{"formula": "MnRu", "sg": "Pm-3m, No. 221", "xc": "r2SCAN", "Mn 3d projected DOS at the Fermi level (states/eV per Mn atom)": 0.23, "Ru 4d projected DOS at the Fermi level (states/eV per Ru atom)": 0.54}
{"formula": "K3Au5Tl", "sg": "Imma, No. 74", "xc": "r2SCAN", "Au 5d projected DOS at the Fermi level (states/eV per Au atom)": 0.074, "Tl 6s projected DOS at the Fermi level (states/eV per Tl atom)": 0.061, "Tl 6p projected DOS at the Fermi level (states/eV per Tl atom)": 0.44}
{"formula": "Li3U2PuS6", "sg": "C2/m, No. 12", "xc": "r2SCAN", "U 6d projected DOS at the Fermi level (states/eV per U atom)": 0.19, "U 5f projected DOS at the Fermi level (states/eV per U atom)": 0.36, "Pu 6d projected DOS at the Fermi level (states/eV per Pu atom)": 0.11, "Pu 5f projected DOS at the Fermi level (states/eV per Pu atom)": 1.05, "S 3p projected DOS at the Fermi level (states/eV per S atom)": 0.033}
{"formula": "MgPd3Au2", "sg": "Cmmm, No. 65", "xc": "r2SCAN", "Pd 4d projected DOS at the Fermi level (states/eV per Pd atom)": 0.18, "Au 5d projected DOS at the Fermi level (states/eV per Au atom)": 0.11}
{"formula": "YPt7Si2", "sg": "I4/mmm", "xc": "r2SCAN", "Y 4d projected DOS at the Fermi level (states/eV per Y atom)": 0.17, "Pt 5d projected DOS at the Fermi level (states/eV per Pt atom)": 0.20, "Si 3p projected DOS at the Fermi level (states/eV per Si atom)": 0.21}
{"formula": "ZrNbRu2Si2", "sg": "Pm, No. 6", "xc": "r2SCAN", "Zr 4d projected DOS at the Fermi level (states/eV per Zr atom)": 0.46, "Nb 4d projected DOS at the Fermi level (states/eV per Nb atom)": 1.01, "Ru 4d projected DOS at the Fermi level (states/eV per Ru atom)": 0.63, "Si 3p projected DOS at the Fermi level (states/eV per Si atom)": 0.16}
{"formula": "PdCu6Ga", "sg": "P-6m2, No. 187", "xc": "r2SCAN", "Pd 4d projected DOS at the Fermi level (states/eV per Pd atom)": 0.26, "Cu 3d projected DOS at the Fermi level (states/eV per Cu atom)": 0.10, "Ga 4s projected DOS at the Fermi level (states/eV per Ga atom)": 0.12, "Ga 4p projected DOS at the Fermi level (states/eV per Ga atom)": 0.37}
{"formula": "In2Sn", "sg": "Fm-3m, No. 225", "xc": "r2SCAN", "In 5s projected DOS at the Fermi level (states/eV per In atom)": 0.076, "In 5p projected DOS at the Fermi level (states/eV per In atom)": 0.14, "Sn 5s projected DOS at the Fermi level (states/eV per Sn atom)": 0.069, "Sn 5p projected DOS at the Fermi level (states/eV per Sn atom)": 0.13}
{"formula": "LaYMn2Si2C", "sg": "Cm, No. 8", "xc": "r2SCAN", "La 5d projected DOS at the Fermi level (states/eV per La atom)": 0.19, "La 4f projected DOS at the Fermi level (states/eV per La atom)": 0.036, "Y 4d projected DOS at the Fermi level (states/eV per Y atom)": 0.18, "Mn 3d projected DOS at the Fermi level (states/eV per Mn atom)": 0.32, "Si 3p projected DOS at the Fermi level (states/eV per Si atom)": 0.15, "C 2p projected DOS at the Fermi level (states/eV per C atom)": 0.063}
{"formula": "MgAgAl3", "sg": "P-1, No. 2", "xc": "r2SCAN", "Ag 4d projected DOS at the Fermi level (states/eV per Ag atom)": 0.055, "Al 3p projected DOS at the Fermi level (states/eV per Al atom)": 0.29}
{"formula": "La2Fe2In", "sg": "Immm, No. 71", "xc": "r2SCAN", "La 5d projected DOS at the Fermi level (states/eV per La atom)": 0.60, "La 4f projected DOS at the Fermi level (states/eV per La atom)": 0.083, "Fe 3d projected DOS at the Fermi level (states/eV per Fe atom)": 0.82, "In 5s projected DOS at the Fermi level (states/eV per In atom)": 0.020, "In 5p projected DOS at the Fermi level (states/eV per In atom)": 0.44}
{"formula": "Mg3W2Al18", "sg": "Fd-3m, No. 227", "xc": "r2SCAN", "W 5d projected DOS at the Fermi level (states/eV per W atom)": 0.42, "Al 3p projected DOS at the Fermi level (states/eV per Al atom)": 0.12}